{"formula": "hexagonal ordered Mo0.5W0.5S2", "sg": "P-6m2, No. 187", "case": "biaxially strained by -0.8% in the (0001) plane", "xc": "GFN1-xTB (tight binding)", "remark": "doubtful: it relaxed to a cell whose proportions differ from the given one's by over 8%", "V/N [Å³ per atom]": 17}
{"formula": "cubic Ba2LaPO6", "sg": "Fm-3m, No. 225", "xc": "SevenNet-0 (machine-learned potential)", "remark": "without LO-TO splitting", "top zone-centre optical mode [cm-1]": 738}
{"formula": "tetragonal ordered Hf0.5Ti0.5Si0.5Ge0.5O4", "sg": "I-4m2, No. 119", "xc": "PBE", "directional harmonic mean hole mass ⟨1/m_h*⟩⁻¹ [m0]": 2.176}
{"formula": "cubic SrTiO3", "sg": "Pm-3m", "xc": "PW91", "Voigt-Reuss-Hill Poisson ratio ν_VRH": 0.237, "longitudinal wave velocity of the polycrystalline aggregate [km s⁻¹]": 7.972, "transverse elastic wave velocity in the polycrystal [km s⁻¹]": 4.681, "elastic Debye temperature θ_D [K]": 671.4, "lab value": "Poisson's ratio = 0.24, longitudinal speed of sound = 8.029 km/s (perovskite, cubic, 298 K, Hill average of single-crystal constants, ultrasonic pulse), transverse speed of sound = 4.77 km/s (perovskite, isotropic aggregate value), Debye temperature = 689.6 K (perovskite, cubic, 298 K, from elastic constants, Hill average of single-crystal constants, ultrasonic pulse)"}
{"formula": "Ni4Zn3Si3", "sg": "Pm", "xc": "LDA", "electronic DOS in a window of about ±0.2 eV centered on the Fermi energy [states/eV per atom]": 0.258}
{"formula": "monoclinic ScAl3O6", "sg": "Pm, No. 6", "xc": "LDA", "calculated VBM–CBM gap [eV]": 2.8}
{"formula": "orthorhombic hydrogen fluoride", "sg": "Cmc21, No. 36", "xc": "PET-MAD-S 1.6+D3(BJ) (machine-learned potential)", "remark": "doubtful: it relaxed to a cell whose proportions differ from the given one's by over 8%", "V/N [Å³ per atom]": 8}
{"formula": "tungsten diselenide", "case": "2D sheet", "xc": "LDA", "formation energy [eV atom⁻¹]": -0.6}